Relaxed structures from a DFT study of Ni(CH2CHCH2)2 adsorbed on Al-terminated Ni2Al3(10-11)

They can include metastable forms and reference structures, such as a clean host or a free molecule. Learned potentials proposed many of the starting structures, and made any amorphous part.

A slab (Al60C6H10Ni31), relaxed in rev-vdW-DF2 with the first 50 atoms held:
107
Lattice="11.7163 0 0 -5.5533 10.3166 0 0 0 25" pbc="T T F"
Al 5.361 1.13 6
Al 1.908 3.193 6
Al -1.546 5.256 6
Al 6.716 7.32 6
Al 3.262 9.383 6
Al 2.685 0.572 6.107
Al 8.154 1.882 6.054
Al -0.769 2.635 6.107
Al 4.7 3.946 6.054
Al 7.493 4.698 6.107
Al 1.246 6.009 6.054
Al 4.039 6.762 6.107
Al -2.208 8.072 6.054
Al 0.585 8.825 6.107
Al 6.055 10.136 6.054
Ni 9.837 0.777 7.418
Ni 6.383 2.841 7.418
Ni 2.929 4.904 7.418
Ni -0.524 6.967 7.418
Ni -3.978 9.031 7.418
Ni 7.162 0.221 7.528
Ni 3.708 2.284 7.528
Ni 0.254 4.348 7.528
Ni -3.2 6.411 7.528
Ni 5.063 8.474 7.528
Al 2.598 0.427 8.839
Al -0.856 2.49 8.839
Al 7.407 4.553 8.839
Al 3.953 6.617 8.839
Al 0.499 8.68 8.839
Al 5.391 1.179 8.892
Al 8.184 1.932 8.946
Al 1.937 3.243 8.892
Al 4.73 3.995 8.946
Al -1.517 5.306 8.892
Al 1.276 6.059 8.946
Al 6.746 7.369 8.892
Al -2.178 8.122 8.946
Al 3.292 9.433 8.892
Al 6.085 10.185 8.946
Ni 7.074 0.074 10.257
Ni 3.62 2.138 10.257
Ni 0.166 4.201 10.257
Ni -3.287 6.264 10.257
Ni 4.975 8.328 10.257
Ni 0.945 1.582 10.366
Ni 9.207 3.645 10.366
Ni 5.753 5.708 10.366
Ni 2.299 7.771 10.366
Ni -1.155 9.835 10.366
Al 4.66 3.862 11.648
Al -2.251 7.982 11.643
Al 5.991 10.06 11.644
Al 2.598 0.433 11.686
Al 8.081 1.768 11.719
Al -0.841 2.51 11.71
Al 7.404 4.552 11.688
Al -1.501 5.352 11.749
Al 1.187 5.9 11.698
Al 3.953 6.615 11.681
Al 0.514 8.716 11.725
Al 5.402 1.224 11.8
Al 1.98 3.284 11.754
Al 6.77 7.413 11.777
Al 3.326 9.46 11.798
Ni 2.188 7.61 13.148
Ni 0.855 1.399 13.176
Ni 9.111 3.467 13.162
Ni 5.645 5.549 13.194
Ni -1.28 9.664 13.165
Ni 9.853 0.895 13.275
Ni 6.468 2.931 13.291
Ni 2.982 5.01 13.279
Ni -0.446 7.012 13.269
Ni -3.926 9.135 13.285
Al 2.786 0.721 14.417
Al 1.846 3.247 14.429
Al 4.537 3.641 14.396
Al 7.573 4.815 14.403
Al -1.451 5.189 14.421
Al 4.093 6.941 14.386
Al -2.351 7.777 14.401
Al 5.827 9.865 14.393
Al 5.493 1.063 14.52
Al -0.726 2.654 14.469
Al 6.711 7.327 14.485
Al 0.52 8.788 14.506
Al 3.09 9.485 14.509
Al 1.245 5.953 14.709
Al 8.136 1.859 14.812
Ni 1.387 10.271 16.08
C 8.368 2.439 16.799
C 1.43 6.277 16.765
H 7.976 3.467 16.9
H 2.494 6.123 17
H 5.635 2.234 17.078
H 9.433 2.438 17.075
H 0.833 5.427 17.132
C 0.914 7.538 17.248
H -0.177 7.608 17.354
C 6.19 1.389 17.5
C 7.581 1.44 17.538
C 1.648 8.653 17.619
H 2.734 8.555 17.718
H 5.621 0.778 18.203
H 8.123 0.762 18.206
H 1.164 9.354 18.3

A slab (Al60C6H10Ni31), relaxed in rev-vdW-DF2 with the first 50 atoms held:
107
Lattice="11.7163 0 0 -5.5533 10.3166 0 0 0 25" pbc="T T F"
Al 5.361 1.13 6
Al 1.908 3.193 6
Al -1.546 5.256 6
Al 6.716 7.32 6
Al 3.262 9.383 6
Al 2.685 0.572 6.107
Al 8.154 1.882 6.054
Al -0.769 2.635 6.107
Al 4.7 3.946 6.054
Al 7.493 4.698 6.107
Al 1.246 6.009 6.054
Al 4.039 6.762 6.107
Al -2.208 8.072 6.054
Al 0.585 8.825 6.107
Al 6.055 10.136 6.054
Ni 9.837 0.777 7.418
Ni 6.383 2.841 7.418
Ni 2.929 4.904 7.418
Ni -0.524 6.967 7.418
Ni -3.978 9.031 7.418
Ni 7.162 0.221 7.528
Ni 3.708 2.284 7.528
Ni 0.254 4.348 7.528
Ni -3.2 6.411 7.528
Ni 5.063 8.474 7.528
Al 2.598 0.427 8.839
Al -0.856 2.49 8.839
Al 7.407 4.553 8.839
Al 3.953 6.617 8.839
Al 0.499 8.68 8.839
Al 5.391 1.179 8.892
Al 8.184 1.932 8.946
Al 1.937 3.243 8.892
Al 4.73 3.995 8.946
Al -1.517 5.306 8.892
Al 1.276 6.059 8.946
Al 6.746 7.369 8.892
Al -2.178 8.122 8.946
Al 3.292 9.433 8.892
Al 6.085 10.185 8.946
Ni 7.074 0.074 10.257
Ni 3.62 2.138 10.257
Ni 0.166 4.201 10.257
Ni -3.287 6.264 10.257
Ni 4.975 8.328 10.257
Ni 0.945 1.582 10.366
Ni 9.207 3.645 10.366
Ni 5.753 5.708 10.366
Ni 2.299 7.771 10.366
Ni -1.155 9.835 10.366
Al 8.113 1.802 11.631
Al 1.209 5.927 11.64
Al 5.998 10.059 11.635
Al 2.593 0.448 11.695
Al -0.841 2.538 11.743
Al 4.645 3.849 11.682
Al 7.446 4.598 11.744
Al -1.474 5.359 11.734
Al 3.968 6.63 11.707
Al 6.755 7.42 11.747
Al -2.273 7.961 11.694
Al 0.508 8.677 11.676
Al 5.421 1.218 11.763
Al 1.967 3.283 11.791
Al 3.306 9.468 11.776
Ni -1.257 9.68 13.124
Ni 9.893 0.848 13.241
Ni 0.788 1.435 13.207
Ni 6.425 2.917 13.224
Ni 9.11 3.451 13.216
Ni 5.667 5.508 13.202
Ni 2.204 7.575 13.207
Ni 2.995 5 13.27
Ni -0.491 7.093 13.255
Ni -3.894 9.062 13.251
Al 2.624 0.561 14.414
Al 7.973 1.588 14.383
Al -1.675 5.354 14.385
Al 1.013 5.666 14.364
Al 6.896 7.203 14.421
Al 0.652 8.939 14.384
Al 5.912 9.793 14.371
Al 5.302 1.147 14.47
Al 1.977 3.149 14.542
Al 4.139 6.836 14.452
Al 3.276 9.359 14.48
Al -0.796 2.647 14.627
Al 4.583 3.737 14.557
Al 7.488 4.624 14.559
Al -2.179 8.088 14.747
Ni 3.645 1.935 15.945
C -0.675 2.522 16.707
C -1.904 8.604 16.774
H -0.579 1.456 16.965
H -0.868 8.294 16.985
H 10.085 2.929 17.068
C 0.472 3.326 17.078
H 0.312 4.411 17.094
H -2.604 7.892 17.24
C -2.179 9.96 17.228
C 1.747 2.875 17.33
H 5.375 0.396 17.429
C 4.312 0.657 17.462
H -3.223 10.163 17.497
H 1.881 1.816 17.559
H 2.505 3.573 17.691
H 4.062 1.445 18.185

A slab (Al60C6H10Ni31), relaxed in rev-vdW-DF2 with the first 50 atoms held:
107
Lattice="11.7163 0 0 -5.5533 10.3166 0 0 0 25" pbc="T T F"
Al 5.361 1.13 6
Al 1.908 3.193 6
Al -1.546 5.256 6
Al 6.716 7.32 6
Al 3.262 9.383 6
Al 2.685 0.572 6.107
Al 8.154 1.882 6.054
Al -0.769 2.635 6.107
Al 4.7 3.946 6.054
Al 7.493 4.698 6.107
Al 1.246 6.009 6.054
Al 4.039 6.762 6.107
Al -2.208 8.072 6.054
Al 0.585 8.825 6.107
Al 6.055 10.136 6.054
Ni 9.837 0.777 7.418
Ni 6.383 2.841 7.418
Ni 2.929 4.904 7.418
Ni -0.524 6.967 7.418
Ni -3.978 9.031 7.418
Ni 7.162 0.221 7.528
Ni 3.708 2.284 7.528
Ni 0.254 4.348 7.528
Ni -3.2 6.411 7.528
Ni 5.063 8.474 7.528
Al 2.598 0.427 8.839
Al -0.856 2.49 8.839
Al 7.407 4.553 8.839
Al 3.953 6.617 8.839
Al 0.499 8.68 8.839
Al 5.391 1.179 8.892
Al 8.184 1.932 8.946
Al 1.937 3.243 8.892
Al 4.73 3.995 8.946
Al -1.517 5.306 8.892
Al 1.276 6.059 8.946
Al 6.746 7.369 8.892
Al -2.178 8.122 8.946
Al 3.292 9.433 8.892
Al 6.085 10.185 8.946
Ni 7.074 0.074 10.257
Ni 3.62 2.138 10.257
Ni 0.166 4.201 10.257
Ni -3.287 6.264 10.257
Ni 4.975 8.328 10.257
Ni 0.945 1.582 10.366
Ni 9.207 3.645 10.366
Ni 5.753 5.708 10.366
Ni 2.299 7.771 10.366
Ni -1.155 9.835 10.366
Al 4.657 3.859 11.628
Al 1.186 5.939 11.62
Al -2.247 7.987 11.633
Al 6.002 10.059 11.642
Al 2.613 0.436 11.71
Al 8.09 1.769 11.714
Al -0.846 2.497 11.7
Al 7.404 4.551 11.681
Al 3.947 6.627 11.686
Al 5.401 1.233 11.78
Al 1.956 3.283 11.773
Al -1.499 5.34 11.757
Al 6.773 7.408 11.774
Al 0.537 8.751 11.785
Al 3.337 9.466 11.779
Ni 0.862 1.385 13.198
Ni 9.112 3.483 13.171
Ni 3.009 4.966 13.249
Ni 5.621 5.548 13.162
Ni -0.494 7.025 13.217
Ni 2.15 7.597 13.218
Ni -1.241 9.621 13.233
Ni 9.851 0.9 13.287
Ni 6.489 2.906 13.272
Ni -3.962 9.13 13.271
Al 1.079 5.668 14.345
Al -0.683 2.716 14.432
Al 4.586 3.612 14.366
Al 7.515 4.818 14.393
Al 4.052 6.896 14.397
Al -2.413 7.776 14.382
Al 5.803 9.863 14.404
Al 2.803 0.636 14.453
Al 5.596 0.983 14.471
Al 1.959 3.14 14.487
Al -1.56 5.239 14.457
Al 6.651 7.331 14.486
Al 3.011 9.523 14.465
Al 8.191 1.936 14.815
Al 0.442 8.592 14.787
Ni 7.08 0.093 16.164
H 5.439 2.306 16.692
H 0.821 6.983 16.749
H 3.194 8.211 16.695
H 7.858 3.496 16.822
C 0.436 8.018 16.827
C 8.203 2.445 16.868
H -0.586 7.99 17.231
C 5.901 1.487 17.254
H 9.221 2.419 17.28
C 2.707 9.02 17.251
C 7.263 1.57 17.584
C 1.342 8.908 17.562
H 5.21 0.949 17.907
H 3.379 9.568 17.916
H 0.955 9.428 18.445
H 7.624 1.04 18.472

A slab (Al60C6H10Ni31), relaxed in rev-vdW-DF2 with the first 50 atoms held:
107
Lattice="11.7163 0 0 -5.5533 10.3166 0 0 0 25" pbc="T T F"
Al 5.361 1.13 6
Al 1.908 3.193 6
Al -1.546 5.256 6
Al 6.716 7.32 6
Al 3.262 9.383 6
Al 2.685 0.572 6.107
Al 8.154 1.882 6.054
Al -0.769 2.635 6.107
Al 4.7 3.946 6.054
Al 7.493 4.698 6.107
Al 1.246 6.009 6.054
Al 4.039 6.762 6.107
Al -2.208 8.072 6.054
Al 0.585 8.825 6.107
Al 6.055 10.136 6.054
Ni 9.837 0.777 7.418
Ni 6.383 2.841 7.418
Ni 2.929 4.904 7.418
Ni -0.524 6.967 7.418
Ni -3.978 9.031 7.418
Ni 7.162 0.221 7.528
Ni 3.708 2.284 7.528
Ni 0.254 4.348 7.528
Ni -3.2 6.411 7.528
Ni 5.063 8.474 7.528
Al 2.598 0.427 8.839
Al -0.856 2.49 8.839
Al 7.407 4.553 8.839
Al 3.953 6.617 8.839
Al 0.499 8.68 8.839
Al 5.391 1.179 8.892
Al 8.184 1.932 8.946
Al 1.937 3.243 8.892
Al 4.73 3.995 8.946
Al -1.517 5.306 8.892
Al 1.276 6.059 8.946
Al 6.746 7.369 8.892
Al -2.178 8.122 8.946
Al 3.292 9.433 8.892
Al 6.085 10.185 8.946
Ni 7.074 0.074 10.257
Ni 3.62 2.138 10.257
Ni 0.166 4.201 10.257
Ni -3.287 6.264 10.257
Ni 4.975 8.328 10.257
Ni 0.945 1.582 10.366
Ni 9.207 3.645 10.366
Ni 5.753 5.708 10.366
Ni 2.299 7.771 10.366
Ni -1.155 9.835 10.366
Al 8.099 1.807 11.605
Al 4.65 3.872 11.646
Al 5.999 10.056 11.633
Al 2.606 0.441 11.7
Al -0.827 2.543 11.745
Al 7.43 4.602 11.748
Al -1.491 5.367 11.741
Al 1.192 5.893 11.709
Al 3.973 6.615 11.709
Al -2.249 7.99 11.653
Al 0.503 8.695 11.69
Al 5.411 1.217 11.772
Al 1.977 3.269 11.794
Al 6.761 7.423 11.762
Al 3.308 9.467 11.759
Ni 9.879 0.815 13.23
Ni 0.811 1.4 13.19
Ni 6.4 2.938 13.237
Ni 9.086 3.45 13.162
Ni 2.211 7.603 13.154
Ni -1.285 9.662 13.224
Ni 2.925 5.022 13.295
Ni 5.692 5.489 13.255
Ni -0.409 7.053 13.259
Ni -3.894 9.112 13.261
Al 7.937 1.544 14.308
Al 2.696 0.729 14.441
Al 4.438 3.659 14.392
Al -1.331 5.138 14.392
Al 4.127 6.812 14.437
Al 6.79 7.257 14.444
Al -2.329 7.711 14.414
Al 0.645 8.944 14.415
Al 5.91 9.821 14.398
Al 5.312 1.147 14.477
Al 1.659 3.317 14.49
Al 3.279 9.333 14.469
Al -0.896 2.513 14.567
Al 7.603 4.643 14.643
Al 1.235 6.037 14.803
Ni -0.045 3.985 16.147
H 9.418 2.032 16.7
H 7.166 3.295 16.719
C 7.751 4.23 16.72
C 1.573 6.367 16.793
H 2.523 6.9 16.969
C 9.891 2.937 17.112
H 2.526 4.416 17.076
H 7.19 5.044 17.197
H 0.746 6.949 17.232
C 9.077 4.064 17.255
C 1.607 4.978 17.293
H -2.225 4.908 17.819
H -1.083 2.719 17.88
C 0.671 4.366 18.102
H 0.892 3.388 18.536
H -0.114 4.952 18.589
